[r2SCAN] K2NiF4-type Ca2SiO4 (I4/mmm), +2.4% uniaxial strain along [110]: mean strain normal to the load axis = -0.405 %
[PBEsol] hexagonal barium nickelate (P6₃mc, no. 186), -1.5% uniaxial strain along [11-20]: mean strain normal to the load axis = 0.232 %
[HSE06] tetragonal beryllium oxide (P4₂/mnm, no. 136), -1% uniaxial strain along [110]: mean strain normal to the load axis = 0.188 %
[r2SCAN] D022 Ga₃Nb, +1.6% uniaxial strain along [001]: mean strain normal to the load axis = -0.226 %